DFT results

α-cristobalite SiO2(101) with 4.9 single silanols per nm², reaction O-Hf(C5H5)(NMe2)2* + H → O-Hf(C5H5)(NMe2)* + HNMe2 (ligand's removal by a hydrogen atom; following O-H* + HfCp(NMe2)3 → O-Hf(C5H5)(NMe2)2* + HNMe2; the grafted Hf is bonded to one O of the surface), 1.63 nm² cell by HSE06-D3(BJ)//r²SCAN+rVV10 (remark: not checked against measurements; the surface has already gained unpaired spins) → adsorption energy prior to reaction, negative for binding -0.43 eV
gas-phase reaction V(NHMe)4 → VH(NHMe)3 + HN=CH2 by ωB97M-V//PBE0-D3(BJ) (remark: not checked against measurements) → molar enthalpy of reaction, Δ_rH_m, at 298 K 196.2 kJ mol⁻¹, ΔG (298 K, 1 bar) 140 kJ mol⁻¹, ΔG (500 K, 1 bar) 102 kJ mol⁻¹, ΔG (700 K, 1 bar) 65 kJ mol⁻¹
pristine W(110), reaction Mo(NtBu)2(NMe2)2 → Mo(NtBu)2(NMe2)* + NMe2* (Mo(NtBu)2(NMe2)2 = bis(tert-butylimido)bis(dimethylamido)molybdenum) at a full inhibitor layer of 3-hexyne (bound by hexyne → C6H9* + ½ H2; 3.4 per nm²), supercell area of 1.48 nm² by optB88-vdW//r²SCAN+rVV10 (remark: not checked against measurements; a product has no bond to the surface, and might desorb) → ΔE, separated reactants → adsorbed products 2.33 eV
(benzene)(1,3-cyclohexadiene)ruthenium adsorbed on bare β-Mo2N(001), molecular adsorbate, areal density 0.69 nm⁻² by rev-vdW-DF2 (remark: the same calculation in r2SCAN+rVV10 missed its lab check; partly dissociated, with a bond stretched by over 18%; the surface is metastable, as it has a lower form) → binding energy to the surface (negative if bound) -2.76 eV
a-HfO2 on a-InGaZn4O7, Zn atom (bonded to 4 O at 1.94 to 2.05 Å; 5.9 Å into the amorphous InGaZn4O7 from the interface) in a stack by r²SCAN ΔSCF on HSE06 geometries (remark: atoms' shifts narrowly missed their lab check; one small model of the interface) → Zn 2p BE shift (reference: mean peak position inside the amorphous InGaZn4O7 film) 0.01 eV
TaMo2B2 (P4/mbm), relaxed using the r2SCAN functional by HSE06 + Boltzmann transport with a constant relaxation time (remark: the same calculation in r2SCAN missed its lab check on Hall coefficients for a constant mean free path) → low-field ordinary Hall constant at 295 K for a field applied along the a direction (positive if hole-like) -2.93 ×10⁻¹⁰ m³/C, low-field ordinary Hall coefficient R_H at 295 K for B ∥ c -4.23 ×10⁻¹⁰ m³/C, directionally averaged low-field Hall coefficient R_0 at T = 295 K -3.36 ×10⁻¹⁰ m³/C
ZrCl4 adsorbed on GaN(0001) with OH on 3/4 of the top Ga atoms and H2O on the remaining 1/4, molecular adsorbate, areal density 0.95 nm⁻² by HSE06-D3//r²SCAN+rVV10 (remark: not checked against measurements; partly dissociated, with a bond stretched by over 18%; the slab has an unscreened polarization field; the surface is metastable, as it has a lower form; at best metastable, as a reacted form is lower in r2SCAN+rVV10) → binding energy to the surface (negative if bound) -2.10 eV
LaAlO3 in the amorphous state, reaction La-O + HF → La-F + H-O of one molecule with one La-O bond, at a representative 2.5 Å La–O bond, with the attacked La coordinated by 8 O, and the leaving O by 1 Al and 3 La at 92°, 98° and 104° to that bond by PBE0-D3(BJ) on r²SCAN+rVV10 geometries (remark: the same calculation in r2SCAN+rVV10 missed its lab check on reaction energies; a learned potential made the glass; other bonds change too; the search is unsure in glasses with a metal; the molecule falls apart with no barrier) → reaction energy relative to the gas-phase molecule and the pristine glass (negative = exothermic) -0.97 eV
rutile TiO2 with 1 Mg for Ti and 2 Ta for Ti in 16 formula units, lowest arrangement found, stress-free, space group Cm, the ideal rutile cell's axes a ≤ b, single domain at 0 K and fixed strain by r²SCAN+rVV10 with PBEsol's Born charges and ε∞ (remark: this method missed its lab check; the rutile cell can't hold a distortion that may lower it; a very soft mode makes the permittivity uncertain along one axis; functionals disagree on how polar it is; the cell is polar, so this may be a frozen ferroelectric's response; undoped rutile TiO2 comes out much too soft) → directionally averaged static relative permittivity ε_r 280, zero-frequency relative permittivity along a 166, static dielectric tensor component ε_bb 166, static dielectric constant along c 510
cubic In2O3, Mg–vacancy defect pair (Mg_In–V_In), charge -1, spin 1/2, on the In site with 6 O at a mean 2.18 Å and the In site with 6 O at a mean 2.19 Å, about C1 symmetry, nucleus: In with 6 O at 2.11 to 2.47 Å, 2.47 Å from the atom with the most spin by PBEsol on HSE06 geometries (remark: the isotropic part lacks core polarization) → A_iso(¹¹⁵In) -42.5 MHz, anisotropic ¹¹⁵In hyperfine interaction constant b (A∥ = a + 2b) -0.37 MHz
sinoite (Si2ON2), Co in an interstitial position (Co_i) by r²SCAN with HSE06 band edges (remark: a lower state may be missing; a charge may not be stable; the carriers may be the host's own) → q_min (lowest stable charge state) -3 e
InGaZnO4 in the amorphous state, Zn atom (bonded to 4 O; 3.40 Å from the defect) at interstitial H (charge +1; as a hydroxyl; nearest metals Ga at 2.3 Å, Zn at 2.6 Å, In at 2.8 Å, In at 2.9 Å and In at 3.0 Å) by r2SCAN (remark: not checked against measurements; a learned potential made the glass; includes a lasting rearrangement of the glass; without the cell's charged background, about 0.2 eV higher per unit of positive charge; with the core hole its sign may differ) → initial-state Zn 1s binding energy relative to the average for zinc in the defect-free film 0.05 eV, initial-state contribution to the Zn 1s binding energy shift, referenced to the same atom with no defect present -0.18 eV
Ga-Zn-O in the amorphous phase (Ga:Zn at. ratio 1:5), Zn atom (bonded to 4 O at 1.96 to 2.02 Å), melt-quench model no. 2, without defects by LAK on r²SCAN geometries (remark: such values missed their lab check; a learned potential made the glass) → ⁶⁷Zn quadrupole coupling constant (C_Q) -14.4 MHz
amorphous indium gallium zinc oxide with an atomic ratio of In:Ga:Zn = 2:1:2, Zn atom (neighbours O at 1.97, 1.99 and 1.99 Å; H at 1.86 Å; nearest metal Ga at 2.57 Å; 1.86 Å from the defect) at an O vacancy holding one H (charge 0; as H on metal; the missing O was bonded to 2 In and 2 Zn; nearest metals Zn at 1.9 Å, In at 2.1 Å, In at 2.3 Å, Zn at 2.4 Å and Ga at 2.7 Å) by HSE06 on r²SCAN geometries (remark: a learned potential made the glass; it may ionize in a larger cell; this form is never the stable one in HSE06) → N_s↑ − N_s↓ in the atom's PAW sphere 0.008 electrons, on-site p spin magnetisation within the PAW radius 0.027 electrons, d-orbital spin population in the atom's PAW sphere 0.025 electrons
amorphous Al2O3 with 7.2 OH per 100 Å² of surface, reaction SiMe3(OMe) → SiMe3* + OMe* (SiMe3(OMe) = methoxytrimethylsilane), supercell area of 1.11 nm² by r²SCAN+rVV10 (remark: one patch of a glass that a learned potential made; the product is barely a minimum; the slab has a lower form) → d_Si-O (new bond, product state) 1.78 angstrom, d_O-Al (new bond, product state) 1.75 angstrom
rutile TiO2, (110) film clamped to the lattice of IrO2, space group Cmm2 by PBEsol (remark: not checked against measurements) → lowest zone-center optical phonon frequency of the 24-atom cell without LO-TO splitting 62 1/cm, maximum optical phonon frequency at Γ (24-atom cell, LO–TO splitting neglected) 844 1/cm
epitaxial Ta strained to the in-plane lattice of W(100) by PBEsol (remark: the same calculation in r2SCAN+rVV10 missed its lab check on wetting) → energy cost per film atom of growing monolayer 1 from strain-free bulk metal (negative when wetting is favoured) -0.70 eV, ΔE_f (ML 2) per atom vs. unstrained bulk metal -0.16 eV, ΔE_f (ML 3) per atom vs. unstrained bulk metal -0.16 eV, excess surface energy of the monolayer-covered substrate over the bare substrate, bulk-metal reference -1.13 J/m^2, cohesive energy per atom of the first monolayer on the substrate, including film–substrate bonding, vs. free atoms (positive = bound) 9.63 eV, energy per atom to bury the first monolayer beneath the top substrate layer 0.61 eV
O-loss channel forming MnCl2⁻ in DEA to gaseous MnOCl2 by B2GP-PLYP-D3(BJ)//ωB97X-D3(BJ) (remark: not checked against measurements; spin-contaminated) → 0 K thermochemical threshold energy 0.31 eV
nitrogen–vanadium neutral-atom pair in isolation, state: lowest found, ratio: interaction energy / unscreened nuclear repulsion energy by scalar-relativistic r²SCAN (remark: not checked against measurements; r2SCAN's free V atom has a configuration that isn't the lowest in CCSD(T)) → Coulomb screening factor for atoms 0.7 Å apart 0.0333, Coulomb screening factor for atoms 0.8 Å apart 0.0204, Coulomb screening factor for atoms 0.9 Å apart 0.0119, Coulomb screening factor for atoms 1 Å apart 0.00647, Coulomb screening factor for atoms 1.1 Å apart 0.00280, Coulomb screening factor for atoms 1.2 Å apart 0.000260
ordered Ge0.25Si0.75 (P-4m2), Na substituting for Si (Na_Si), ordered alloy, Wyckoff 2g, site coordination 2 Si + 2 Ge, d_avg = 2.38 Å, all Δμ = 0 vs. the pure elements by r²SCAN with HSE06 band edges (remark: not converged with the cell's size; not checked against measurements) → defect formation energy at mid-gap 3.48 eV, energetically most favorable charge state, Fermi level halfway between VBM and CBM 0.00 e
beta-Ga2O3, As substituting for O (As_O), O site, CN = 3 (Ga), d_avg = 1.87 Å, M = 1 μB (q = +2), 0 μB (q = +1), metastable at q = +2 by DD-r²SCAN (remark: one charge is never the lowest (negative U); such values missed their lab check) → vertical emission energy for radiative capture of an electron by the defect in charge state +2 2.35 eV, Franck-Condon photoionization energy for electron release from charge +1 4.76 eV
NH2/NH-terminated β-Si3N4(0001) with 6.0 NH2 nm⁻² and 6.0 NH nm⁻², C atom (bonded to 3 H and Al; one of 2 alike) of intact adsorbed AlHMe2, coverage = 0.67/nm2 by r²SCAN ΔSCF on r²SCAN+rVV10 geometries (remark: its lab check passed, but had no case like this) → C 1s BE (vs. E_vac of the adsorbate-free surface, one-point calibration to experiment) 287.14 eV
the Σ5 (310)[001] symmetric tilt grain boundary in fluorite CoSi2 by r²SCAN + Landauer transport (remark: this method missed its lab check on pure metals' clean boundaries; a lower structure may exist) → specific resistance 2.36 fΩ m², mean electron reflectivity 65.2 %, G/A (Landauer) 0.2765 ×10¹⁵ S/m²
pristine Mo(110), (cyclopentadienyl)tris(dimethylamido)hafnium adsorbed, supercell area of 1.12 nm² by r²SCAN+rVV10 → Δμ per cell on adsorption (positive for positive end outward) 1.03 e Å, adsorption-induced work function change -1.71 eV, ΔE_ZPE of adsorption 0.01 eV, ΔS_ads^harm at 250 °C, 1 bar -296 J/(mol K)
(2×1)-reconstructed Si(100) surface with each dimer capped by one OH and one H and all OH on the same side of the row, band of the antisymmetric deformation of CH3 bonded to C (mixed with the scissor of CH2 bonded to C and N; antisymmetric deformation of CH3 bonded to N; 7 modes per cell) at the reacting site after the step O-H* + Hf(NEtMe)4 → O-Hf(NEtMe)3* + HNEtMe, simulation cell of 1.2 nm² by rev-vdW-DF2 (remark: the product may have lower forms) → intensity-weighted mean harmonic frequency 1431 1/cm
splitting of surface-bound Ta(HCl)(NH2)Cl into surface-bound Ta(NH2)Cl and HCl on the nitrogen-terminated (10-11) face of the epsilon phase of TaN by harmonic transition-state theory on RPBE//rev-vdW-DF2 (remark: a reactant or product has no intact minimum; further bonds break past the saddle) → log10 of the forward rate constant in s⁻¹ at 200 °C 8.3, log10 of the forward rate constant in s⁻¹ at 300 °C 9.0, log10 of the forward rate constant in s⁻¹ at 400 °C 9.6
first transition state in the wet etching of SiO2 by F⁻(aq), modeled as Si-O bond breaking in the Si(OH)3-OSiH3 cluster, 2 further explicit waters, etchant at 1 mol/L, associative path; at this point: Si-F forms by B3LYP-D4/C-PCM → silicon–oxygen separation along the bond to the leaving group 1.685 angstrom, imaginary frequency magnitude 145 1/cm, bond-forming Si–F distance 2.118 angstrom, forming bond–leaving group bond angle 177 deg
SiO2/4H-SiC(1-100) interface, O atom (bonded to 2 Si at 1.65 Å with an angle of 116°; 3.9 Å from the defect's centre; 4.2 Å into the amorphous SiO2 from the interface) at a Si dangling bond (backed by three C) with added F (charge 0; 0.5 Å into the amorphous SiO2 from the interface) in a stack by HSE06 ΔSCF (remark: atoms' shifts narrowly missed their lab check; one small model of the interface) → XPS binding-energy shift of O 1s from the same atom's defect-free value -0.09 eV
cleavage of chlorine from surface-bound SiBr2Cl2, with SiBr2Cl and Cl both staying adsorbed, on tetragonal WSi2(112) terminated by silicon by rev-vdW-DF2 (remark: not checked against measurements) → energy change of the surface reaction, each species adsorbed on its own -1.58 eV
bare Rh(111) surface, N atom (in C2H6N; bonded to 2 C, and to 2 Rh of the surface) of reacted Ta(NMe2)5 (split into C8H24N4Ta (on Rh) and C2H6N (on Rh)), coverage = 1.01/nm2 by RPBE ΔSCF on r²SCAN+rVV10 geometries (remark: not checked against measurements; other products may be lower) → N 1s photoemission binding-energy shift ΔE_b from N bonded to 2 C and Ta in gas-phase PDMAT (averaged over the molecule's inequivalent atoms of this type), corrected by adding the surface's pre-adsorption work function 0.67 eV
m-ZrO2(-111), clean surface, reaction Zr* + Hdmae(g) → Zr(dmae)* + H* (on O) (dmae = 2-dimethylaminoethoxide) at a top Zr atom (originally bonded to 6 O), cell area 1.33 nm² by r²SCAN+rVV10 (remark: not checked against measurements) → reaction energy of the ligand's uptake -2.69 eV
CH3OH* + O* → CH3O* + OH* over Ru(0001) at an O precoverage of 11.8 per nm², A = 1.02 nm² by optB88-vdW//rev-vdW-DF2 (remark: not checked against measurements) → energy change of the surface reaction, each species adsorbed on its own 0.01 eV